{"compound": "CaPa2CO4", "space_group": "R-3m", "method": "DD-RSH-CAM with spin-orbit coupling", "calculated band gap [eV]": 2.20}
{"compound": "Pt5Al3", "space_group": "Cmmm", "system": "neutral Pt vacancy (VPt)", "method": "r²SCAN", "net moment change per monovacancy (ΔM_vac) [μ_B]": 0.00}
{"compound": "Ba3TiSnS7", "space_group": "P6_3", "method": "r2SCAN+rVV10", "E_f [eV atom⁻¹]": -1.80}
{"compound": "AgI", "space_group": "P4/nmm", "system": "(210) surface", "method": "r2SCAN+rVV10", "remark": "perhaps lowered by a distortion", "E_surf [J m-2]": 0.28}
{"compound": "Ga4Ti7O16", "space_group": "P6_3/mmc", "method": "r²SCAN", "calculated band gap [eV]": 0.00}
{"compound": "Hf2TaN3", "space_group": "P-3m1", "method": "r²SCAN", "atomic volume [Å^3/atom]": 11.2}
{"compound": "Cs8Sn7TeI8O48", "space_group": "C2", "method": "r²SCAN", "atomic volume [Å^3/atom]": 18.6}
{"compound": "Pr2Y3Pt2Bi", "space_group": "I-42m", "method": "r²SCAN", "atomic volume [Å^3/atom]": 27.6}
{"compound": "ScAgSi", "space_group": "F-43m", "system": "neutral Ag vacancy (VAg)", "method": "r²SCAN", "net moment change per monovacancy (ΔM_vac) [μ_B]": 0.00}
{"compound": "Cu16GeB16Se15S16", "space_group": "P1", "method": "r2SCANh", "E_f [eV atom⁻¹]": -0.32}
{"compound": "Zr3Re5Co", "space_group": "R-3", "system": "(01-12) surface", "method": "r²SCAN", "E_surf [J m-2]": 2.94}
{"compound": "CaAgGe", "space_group": "Pnma", "method": "r²SCAN", "G [GPa]": 35, "tensile modulus [GPa]": 90}